Computed values

We ran r2SCAN+rVV10 on Y$_{4}$NiMn$_{3}$O$_{12}$ in P-1 and found that its theoretical density is 5.87 g/cm3, its decomposition energy (negative if stable) is 4 meV atom⁻¹, its E$_{coh}$ per atom is 6.35 eV atom⁻¹ and its electronic density of states at the Fermi level N(E$_{F}$) is 0.03 per eV per atom.

When CsHg(PO$_{4}$)Xe in C2 is calculated with r2SCAN+rVV10, the net spin moment is 0.00 μB per atom.

When BaTm$_{2}$O$_{4}$ in Fd-3m is calculated with DFT (PBE), the theoretical density is 7.45 g/cm3.

When Mn$_{3}$CrS$_{4}$ in Pmn2$_{1}$ is calculated with DFT (r2SCAN), the largest atom-resolved magnetic moment is 4.11 Bohr magnetons, the magnetisation μ$_{0M}$ is 0.07 T and the energy by which FM order is favored over the best competing order is -149 meV per magnetic atom.

When Cs3TaSnP4 in Cmm2 is calculated with DFT (r2SCAN), the mean atomic volume is 38.1 Å³ per atom.

We ran r2SCAN+rVV10 on Gd$_{8}$O$_{8}$Br$_{3}$ in C2/m and found that its largest atom-resolved magnetic moment is 6.94 Bohr magnetons and its energy by which FM order is favored over the best competing order is -3 meV per magnetic atom.

When La2GeI2 in Pmmn is calculated with hybrid DFT (HSE06), the calculated smallest direct gap is 0.52 eV.

We ran DFT (PBE) on CrAu$_{3}$ in Pm-3m and found that its net spin moment is 1.13 μB per atom.

When Cs$_{2}$AgBiF$_{6}$ in Fm-3m (gap: HSE06) is calculated with the Bethe-Salpeter equation (on r2SCAN's bands, from HSE06's gap), the E$_{opt}$ (lowest bright exciton, band gap from HSE06) is 4.20 eV.

When La$_{2}$CdThO$_{6}$ in R-3m is calculated with hybrid DFT (HSE06), the net spin moment is 0.00 μB per atom.

When HgFe$_{2}$NbO$_{6}$ in P-1 is calculated with r2SCAN+U, the theoretical density is 4.96 g/cm3 and the decomposition energy (negative if stable) is 63 meV atom⁻¹.

When InOF in Fddd is calculated with DFT (r2SCAN), the formation energy is -2.30 eV atom⁻¹.

When Ba2ScWO6 in Fm-3m is calculated with DFT (PBE), the theoretical density is 7.13 g/cm3, the decomposition energy (negative if stable) is -16 meV atom⁻¹, the E$_{coh}$ per atom is 6.39 eV atom⁻¹ and the electronic density of states at the Fermi level N(E$_{F}$) is 0.27 per eV per atom.

When MnBrCl in P2$_{1}$2$_{1}$2 is calculated with r2SCAN+U+rVV10, the largest atom-resolved magnetic moment is 4.48 Bohr magnetons, the magnetisation μ$_{0M}$ is 0.00 T and the energy by which FM order is favored over the best competing order is -29 meV per magnetic atom.

When NbAu$_{3}$ in Cmcm is calculated with DFT (r2SCAN), the formation energy is -0.09 eV atom⁻¹.

We ran DFT (r2SCAN) on BaZn$_{2}$Sn$_{2}$ in P4/nmm and found that its theoretical density is 6.56 g/cm3, its decomposition energy (negative if stable) is -21 meV atom⁻¹, its E$_{coh}$ per atom is 2.77 eV atom⁻¹ and its electronic density of states at the Fermi level N(E$_{F}$) is 0.25 per eV per atom. As measured, it has a density of 6.63 g/cm³ (CaBe2Ge2 type, measured density).